Crystal, Symmetry, System, measured, Functional, Remark, Result
Au₂Mn, "I4/mmm, #139", "(001) facet, outermost layer Au, subsurface Mn", -, r²SCAN, -, tensile surface stress averaged over directions 1.9 N/m
MgZn2Te3, Cc, Li on Mg's site, -, HSE, -, transition level above valence band (0/-1) 0.08 eV; transition level below conduction band (0/-1) 2.51 eV
Mg₂TeSe, "Cm, #8", "nitrogen atom occupying a selenium lattice site, on the 2a site, fractional coordinates 0.18, 0, 0.05", -, r2SCAN+rVV10 with HSE06 band edges, further charges may be stable, emission width at 300 K (electron capture at charge 0) 0.46 eV
Al2Ge2O7, C2/c, "(110) surface, ending in half a plane of Ge2O2 over O", -, r²SCAN, -, surface energy 1.3 J/m2
Ge₂AsTe₄, "C2/m, #12", "(001) facet, outermost layer Te, subsurface Ge", -, r2SCAN+rVV10, -, surface energy 0.4 J/m2
1T-stannic selenide, "P-3m1, #164", praseodymium atom occupying a tin lattice site, -, r2SCAN+rVV10 with HSE06 band edges, -, unpaired electrons outside 4f shells (charge +1) 0.00; unpaired electrons outside 4f shells (charge 0) 1; unpaired electrons outside 4f shells (charge -1) 0.00
CuP₁₅, "P-1, #2", "(-111) facet, outermost layer P, subsurface P, CuP, P, P and 6 P", -, r2SCAN+rVV10, -, tensile surface stress averaged over directions -0.1 N/m
t-hafnium(IV) oxide, -, -, "HfO2 (monoclinic, P21/c): cohesive energy = 7.6959 eV per atom (0 K)", r²SCAN, -, cohesive energy with spin-orbit coupling 7.65 eV/atom
Ba2InO3F, P4/nmm, "Sm on In's site, in the growth that favours it most", -, r2SCAN with HSE06 band edges, -, formation energy with Fermi level at valence band top (charge +1) 0.09 eV; formation energy with Fermi level at valence band top (charge 0) 0.30 eV
SnCu₂O₃, "Imm2, #44", "(051) facet, outermost layer Sn (out of SnO), subsurface O", -, r²SCAN, -, work function 4.7 eV
A15 AlMo₃, -, "(110) facet, outermost layer a half layer of Al, subsurface Mo", -, r²SCAN, -, work function 4.5 eV
GaIn₃N₄, "Cm, #8", "(001) facet, outermost layer a half layer of In, subsurface N, from the bulk band edges", -, r²SCAN, -, ionization potential 5.0 eV
MnNdPO, "P4/nmm, #129", "(102) facet, outermost layer MnO, subsurface P", -, r²SCAN, -, outer atoms move out from slab middle (Mn) -0.14 Å; outer atoms move out from slab middle (O) -0.01 Å
Sn₂SrO₃, "Pcca, #54", "(010) facet, outermost layer 2 Sn, subsurface 3 O, from the bulk band edges", -, HSE, -, electron affinity 3.0 eV
diamond-cubic Ge, Fd-3m, In on Ge's site next to S on Ge's site, -, HSE, shallow levels aren't counted, highest stable charge 1 e
ZnY₂O₄, "C2/m, #12", "magnesium atom occupying an yttrium lattice site, Wyckoff 4i, x = 0.11, y = 0, z = 0.45, growth conditions giving the defect its lowest formation energy", -, r2SCAN with HSE06 band edges, -, formation energy with Fermi level in mid gap 0.68 eV